Computed values

formula  symmetry  system  theory  remark  defect formation energy [eV]
ordered CdAs0.5P1.5  C2, monoclinic  neutral interstitial Cd (Cd_i), pure-element reservoirs, 24-atom supercell  GGA-PBEsol  -  1.26
WMoS4  P-6m2  neutral W-on-Mo antisite, 24-atom cell, from the pure elements  PBE+rVV10L  doubtful: it includes the strain energy of another functional's geometry  0.21
NbS2  -  neutral S-on-Nb antisite in a sheet, 36-atom cell, S-rich  LDA  doubtful: it includes the strain energy of another functional's geometry  0.63
SnSi5Ge6  P3m1, trigonal  neutral vacant Ge site (Va_Ge) (site 4 of 6), pure-element reservoirs, 36-atom supercell  PET-OMat-S (machine-learned potential)  -  2.80
cadmium diarsenide  I4_122, tetragonal  neutral interstitial Cd (Cd_i), As-rich limit, 24-atom supercell  r²SCAN  -  1.69
InVC2  R3m, rhombohedral  neutral F interstitial (F_i), pure-element reservoirs, 28-atom supercell  PET-MAD-S 1.6 (machine-learned potential)  -  -1.06
ordered Si0.5Sn0.25Ge0.25  P-4m2, tetragonal  neutral Li interstitial (Li_i), pure-element reservoirs, 32-atom supercell  MACE-MPA-0 (machine-learned potential)  -  -0.23
ordered Ge0.5Si2.5N4  R-3m, rhombohedral  neutral vacant Si site (Va_Si) (6-fold site), pure-element reservoirs, 28-atom supercell  GGA-PBE  -  8.84
Zn3S2Se  P3m1, trigonal  neutral interstitial Zn (Zn_i), pure-element reservoirs, 36-atom supercell  PBEsol+D3  doubtful: it includes the strain energy of another functional's geometry  2.74
BaHfAl4  R3m, rhombohedral  neutral vacant Hf site (Va_Hf), (111) biaxial strain ε = +1%, 24-atom cell, relative to the pure elements  MACE-MPA-0 (machine-learned potential)  -  0.20
ordered In0.5Al0.5N  P3m1, trigonal  neutral vacant In site (Va_In) (site 1 of 3), pure-element reservoirs, 36-atom supercell  PET-OMat-S (machine-learned potential)  -  5.75
Pt2Ni2GeSi3  Pm, monoclinic  neutral vacant Si site (Va_Si) (next to 4 Ni, 2 Pt and 2 Si), pure-element reservoirs, 32-atom supercell  GGA-PBEsol  -  1.80